## In$_2$O$_3$ (cubic, Ia-3) with a substitutional I content of 4.8×10²⁰/cm³ (1.04% of O lattice sites), periodic array of neutral dopants, at the undoped r2SCAN lattice, site symmetry 1
r2SCAN results
remark: not checked against measurements
mean radius R$_1$ of the first coordination shell of I: 2.688 Å
min. NN distance of I: 2.565 Å
d$_{max}$(I–NN): 2.805 Å
displacement Δr of I relative to the host lattice site: 0.47 Å
average bond length of the replaced host atom before doping: 2.188 Å

## In$_2$O$_3$ (cubic, Ia-3) with a substitutional I content of 9.5×10²⁰/cm³ (2.08% of O lattice sites), periodic array of neutral dopants, at the undoped r2SCAN lattice, site symmetry 1
r2SCAN results
remark: not checked against measurements
mean radius R$_1$ of the first coordination shell of I: 2.683 Å
min. NN distance of I: 2.563 Å
d$_{max}$(I–NN): 2.804 Å
displacement Δr of I relative to the host lattice site: 0.48 Å
average bond length of the replaced host atom before doping: 2.188 Å